r2SCAN run on LaCoSn₃ (space group Cmmm) finished: magnetization M = 0.18 μB/atom